Q: What does r2SCAN, quasi-harmonic to first order give for orthorhombic Ge4Li4Nd3 (space group Immm)?
A: The mean linear thermal expansion at 300 K by r2SCAN is 14.5 10⁻⁶/K, the mean linear thermal expansion from 300 to 1000 K by r2SCAN is 15.5 10⁻⁶/K, the mean Grüneisen parameter at 300 K by r2SCAN is 1.39 and the thermal pressure coefficient at 300 K by r2SCAN is 2.56 MPa/K.

Q: What does r2SCAN, quasi-harmonic to first order give for cubic Cs2F6IrNa (space group Fm-3m)?
A: The mean linear thermal expansion at 300 K by r2SCAN is 27.8 10⁻⁶/K, the mean Grüneisen parameter at 300 K by r2SCAN is 1.59 and the thermal pressure coefficient at 300 K by r2SCAN is 3.47 MPa/K.